DFT results

[r2SCAN+U] ZnFeRhO4 (space group No. 74), temp. 300 K: 100 × F_cubic/F_harmonic at classical thermal displacements = 16, four-phonon share of heat-carrying phonon scattering in per cent = 5, percentage of lattice thermal conductivity from wave-like tunnelling = 1
[r²SCAN] Cu2FeSnSe4 (space group No. 121), temp. 300 K: 100 × F_cubic/F_harmonic at classical thermal displacements = 23, four-phonon share of heat-carrying phonon scattering in per cent = 16, percentage of lattice thermal conductivity from wave-like tunnelling = 2
[r²SCAN] hexagonal La2O2S (space group P-3m1), at 600 K: 100 × F_cubic/F_harmonic at classical thermal displacements = 20, four-phonon share of heat-carrying phonon scattering in per cent = 8, percentage of lattice thermal conductivity from wave-like tunnelling = 4
[r²SCAN] MgP (space group No. 136), temp. 600 K: 100 × F_cubic/F_harmonic at classical thermal displacements = 28, four-phonon share of heat-carrying phonon scattering in per cent = 12, percentage of lattice thermal conductivity from wave-like tunnelling = 3
[r2SCAN+rVV10] Rb2PtCl6 (space group Fm-3m), at 300 K: 100 × F_cubic/F_harmonic at classical thermal displacements = 20, four-phonon share of heat-carrying phonon scattering in per cent = 33, percentage of lattice thermal conductivity from wave-like tunnelling = 11
[r²SCAN] CaGeS2 (space group Pmc21), at 600 K: 100 × F_cubic/F_harmonic at classical thermal displacements = 28, four-phonon share of heat-carrying phonon scattering in per cent = 16, percentage of lattice thermal conductivity from wave-like tunnelling = 22
[r²SCAN] Ti5Al2C3 MAX phase, temp. 600 K: 100 × F_cubic/F_harmonic at classical thermal displacements = 17, four-phonon share of heat-carrying phonon scattering in per cent = 19, percentage of lattice thermal conductivity from wave-like tunnelling = 2
[r²SCAN] Zr9S2 (space group No. 141), temp. 600 K: 100 × F_cubic/F_harmonic at classical thermal displacements = 21, four-phonon share of heat-carrying phonon scattering in per cent = 5, percentage of lattice thermal conductivity from wave-like tunnelling = 17
[r²SCAN] YB12 (space group No. 225), temp. 600 K: 100 × F_cubic/F_harmonic at classical thermal displacements = 19, four-phonon share of heat-carrying phonon scattering in per cent = 5, percentage of lattice thermal conductivity from wave-like tunnelling = 9
[r²SCAN] Ga8As7N (space group No. 216), temp. 300 K: 100 × F_cubic/F_harmonic at classical thermal displacements = 16, four-phonon share of heat-carrying phonon scattering in per cent = 8, percentage of lattice thermal conductivity from wave-like tunnelling = 2
[r2SCAN+rVV10] La3MnAlSe7 (space group P63), at 300 K: 100 × F_cubic/F_harmonic at classical thermal displacements = 18, four-phonon share of heat-carrying phonon scattering in per cent = 7, percentage of lattice thermal conductivity from wave-like tunnelling = 16
[r2SCAN+rVV10] HfGeS4 (space group No. 36), temp. 600 K: 100 × F_cubic/F_harmonic at classical thermal displacements = 23, four-phonon share of heat-carrying phonon scattering in per cent = 10, percentage of lattice thermal conductivity from wave-like tunnelling = 3
[r²SCAN] beta-AgVO3 (space group Cm), at 300 K: 100 × F_cubic/F_harmonic at classical thermal displacements = 16, four-phonon share of heat-carrying phonon scattering in per cent = 13, percentage of lattice thermal conductivity from wave-like tunnelling = 42
[r2SCAN+rVV10] Ba2YInSe5 (space group No. 36), temp. 300 K: 100 × F_cubic/F_harmonic at classical thermal displacements = 21, four-phonon share of heat-carrying phonon scattering in per cent = 6, percentage of lattice thermal conductivity from wave-like tunnelling = 8
[r2SCAN+rVV10] KNdTe4 (space group No. 125), temp. 300 K: 100 × F_cubic/F_harmonic at classical thermal displacements = 22, four-phonon share of heat-carrying phonon scattering in per cent = 6, percentage of lattice thermal conductivity from wave-like tunnelling = 8
[r²SCAN] Na5AuO4 (space group No. 12), temp. 600 K: 100 × F_cubic/F_harmonic at classical thermal displacements = 30, four-phonon share of heat-carrying phonon scattering in per cent = 15, percentage of lattice thermal conductivity from wave-like tunnelling = 12
[r²SCAN] Mg2GeSiN4 (space group No. 31), temp. 300 K: 100 × F_cubic/F_harmonic at classical thermal displacements = 13, four-phonon share of heat-carrying phonon scattering in per cent = 2, percentage of lattice thermal conductivity from wave-like tunnelling = 0.00
[r²SCAN] CsLuW2O8 (space group No. 13), temp. 600 K: 100 × F_cubic/F_harmonic at classical thermal displacements = 20, four-phonon share of heat-carrying phonon scattering in per cent = 18, percentage of lattice thermal conductivity from wave-like tunnelling = 35
[r²SCAN] kullerudite (NiSe2), temp. 300 K: 100 × F_cubic/F_harmonic at classical thermal displacements = 18, four-phonon share of heat-carrying phonon scattering in per cent = 10, percentage of lattice thermal conductivity from wave-like tunnelling = 1
[r2SCAN+rVV10] Sr6TeSe2S3 (space group C2/m), at 300 K: 100 × F_cubic/F_harmonic at classical thermal displacements = 18, four-phonon share of heat-carrying phonon scattering in per cent = 7, percentage of lattice thermal conductivity from wave-like tunnelling = 3
[r2SCAN+rVV10] SrYAgTe2S (space group No. 63), temp. 600 K: 100 × F_cubic/F_harmonic at classical thermal displacements = 29, four-phonon share of heat-carrying phonon scattering in per cent = 15, percentage of lattice thermal conductivity from wave-like tunnelling = 18
[r2SCAN+rVV10] Cs2CeCl6 (space group No. 164), temp. 300 K: 100 × F_cubic/F_harmonic at classical thermal displacements = 25, four-phonon share of heat-carrying phonon scattering in per cent = 21, percentage of lattice thermal conductivity from wave-like tunnelling = 24
[r²SCAN] YSb3O9 (space group No. 11), temp. 600 K: 100 × F_cubic/F_harmonic at classical thermal displacements = 19, four-phonon share of heat-carrying phonon scattering in per cent = 6, percentage of lattice thermal conductivity from wave-like tunnelling = 11
[r²SCAN] CdBeS2 (space group No. 115), temp. 600 K: 100 × F_cubic/F_harmonic at classical thermal displacements = 26, four-phonon share of heat-carrying phonon scattering in per cent = 16, percentage of lattice thermal conductivity from wave-like tunnelling = 3
[r2SCAN+rVV10] Sr2CaTe3 (space group No. 71), temp. 600 K: 100 × F_cubic/F_harmonic at classical thermal displacements = 28, four-phonon share of heat-carrying phonon scattering in per cent = 19, percentage of lattice thermal conductivity from wave-like tunnelling = 7
[r²SCAN] Ca2LaAgF8 (space group No. 139), temp. 300 K: 100 × F_cubic/F_harmonic at classical thermal displacements = 22, four-phonon share of heat-carrying phonon scattering in per cent = 10, percentage of lattice thermal conductivity from wave-like tunnelling = 17
[r²SCAN] NaTbO2 (space group No. 141), temp. 600 K: 100 × F_cubic/F_harmonic at classical thermal displacements = 23, four-phonon share of heat-carrying phonon scattering in per cent = 28, percentage of lattice thermal conductivity from wave-like tunnelling = 15
[r2SCAN+rVV10] Sn3Se2S2 (space group No. 12), temp. 300 K: 100 × F_cubic/F_harmonic at classical thermal displacements = 20, four-phonon share of heat-carrying phonon scattering in per cent = 14, percentage of lattice thermal conductivity from wave-like tunnelling = 9
[r²SCAN] Sc2O2S (space group No. 164), temp. 300 K: 100 × F_cubic/F_harmonic at classical thermal displacements = 14, four-phonon share of heat-carrying phonon scattering in per cent = 5, percentage of lattice thermal conductivity from wave-like tunnelling = 1
[r²SCAN] BiInO3 (space group No. 161), temp. 300 K: 100 × F_cubic/F_harmonic at classical thermal displacements = 16, four-phonon share of heat-carrying phonon scattering in per cent = 11, percentage of lattice thermal conductivity from wave-like tunnelling = 11
[r²SCAN] AgInSiS4 (space group No. 82), temp. 600 K: 100 × F_cubic/F_harmonic at classical thermal displacements = 26, four-phonon share of heat-carrying phonon scattering in per cent = 36, percentage of lattice thermal conductivity from wave-like tunnelling = 17
[r2SCAN+rVV10] 3R-MoTe2 (space group No. 160), temp. 300 K: 100 × F_cubic/F_harmonic at classical thermal displacements = 14, four-phonon share of heat-carrying phonon scattering in per cent = 3, percentage of lattice thermal conductivity from wave-like tunnelling = 0.00